{"compound": "Cr2DyGe2", "space_group": "I4/mmm, No. 139", "method": "r²SCAN", "DOS at E_F [per eV per atom]": 0.41}
{"compound": "Hf2NbSe6", "space_group": "C2/m, No. 12", "method": "r2SCAN+rVV10", "DOS at E_F [per eV per atom]": 0.35}
{"compound": "Au4MgSrZn2", "space_group": "R-3m, No. 166", "method": "r²SCAN", "DOS at E_F [per eV per atom]": 0.34}
{"compound": "Ag4Ba3La", "space_group": "Pm, No. 6", "method": "r²SCAN", "DOS at E_F [per eV per atom]": 0.87}